Simulation summary

compound  case  theory  remark  lower bound of the atomic layer deposition temperature window, scanned over 50–400 °C [°C]
thermal atomic layer deposition of ruthenium on Ru(10-15) from ruthenium acetylacetonate (Ru(acac)3) and HCOOH  doses: 10 Pa for 2 s then 100 Pa for 10 s, with 5 s purges, acac: acetylacetonate  a mean-field microkinetic model on RPBE//rev-vdW-DF2 (worse than guessing on published processes)  this model missed its lab check; every site acts as a step edge in the model; the precursor already loosens a ligand as it lands; the model has no sink for the precursor's carbon, so any that stays limits growth  175
Rh thermal ALD on Rh(111) with Rh(CH$_{2}$CHCH$_{2}$)$_{3}$ as the precursor and H$_{2}$O$_{2}$ as the co-reactant  doses: 10 Pa for 2 s then 100 Pa for 10 s, with 5 s purges  a mean-field microkinetic model on r2SCAN+rVV10//rev-vdW-DF2 (worse than guessing on published processes)  this model missed its lab check; depends on steps whose barriers are unknown; the model has no sink for the precursor's carbon, so any that stays limits growth; the slab's lower magnetic state isn't used  250